Calculated properties

[rev-vdW-DF2] H-terminated Si(110) (one H per surface Si atom), ordered monolayer of the alkene C10H20 (Si-H* + R-CH=CH2 → Si-CH2CH2R*, R = octyl), Γ = 3.19 molecules nm⁻², 2/cell (remark: this kind of calculation missed its lab check; such tilts were far too large): mean polar angle of the tail axes w.r.t. the surface normal = 54 °
[rev-vdW-DF2] clean rutile GeO₂(110), ordered monolayer of the amine C10H6F17N (R-NH2 → RNH2*, R = 1H,1H,2H,2H-perfluorodecyl), Γ = 2.24 molecules nm⁻², 2/cell (remark: this kind of calculation missed its lab check; sensitive to the slab's thickness; such tilts were far too large): mean polar angle of the tail axes w.r.t. the surface normal = 56 °
[rev-vdW-DF2] uncoated MgO(100) substrate, ordered monolayer of the carboxylic acid C7H6O2 (R-COOH → RCOO* + H*, R = phenyl, H* on a surface anion), Γ = 3.79 molecules nm⁻², 2/cell (remark: this kind of calculation missed its lab check; such tilts were far too large): mean polar angle of the tail axes w.r.t. the surface normal = 13 °
[rev-vdW-DF2] pristine Pt(111), ordered monolayer of the carboxylic acid C13H10O2 (R-COOH → RCOO* + ½ H2, R = biphenyl-4-yl), Γ = 4.28 molecules nm⁻², 2/cell (remark: this kind of calculation missed its lab check; such tilts were far too large): mean polar angle of the tail axes w.r.t. the surface normal = 5 °
[rev-vdW-DF2] pristine Nb(110), ordered monolayer of the thiol C12H26S (R-SH → RS* + ½ H2, R = dodecyl), Γ = 3.72 molecules nm⁻², 2/cell (remark: this kind of calculation missed its lab check; such tilts were far too large): mean polar angle of the tail axes w.r.t. the surface normal = 47 °
[rev-vdW-DF2] clean rutile TiO₂(110), ordered monolayer of the alcohol C4H10O (R-OH → RO* + H*, R = butyl, H* on a surface anion), Γ = 5.23 molecules nm⁻², 2/cell (remark: this kind of calculation missed its lab check; sensitive to the slab's thickness; such tilts were far too large; not every molecule is bonded to the surface; protons moved, so the layer isn't quite the equation's product): mean polar angle of the tail axes w.r.t. the surface normal = 12 °
[rev-vdW-DF2] bare W(110), ordered monolayer of the carboxylic acid C7H6O2 (R-COOH → RCOO* + ½ H2, R = phenyl), 4.04 molecules per nm², 2 per cell (remark: this kind of calculation missed its lab check; such tilts were far too large; a carboxylate has bent over, and binds through its carbon too; a ring has leant over, and binds through its carbons): mean polar angle of the tail axes w.r.t. the surface normal = 40 °
[rev-vdW-DF2] uncoated ZrN(100) substrate, ordered monolayer of the carboxylic acid C13H26O2 (R-COOH → RCOO* + ½ H2, R = dodecyl), Γ = 3.82 molecules nm⁻², 2/cell (remark: this kind of calculation missed its lab check; such tilts were far too large): mean polar angle of the tail axes w.r.t. the surface normal = 47 °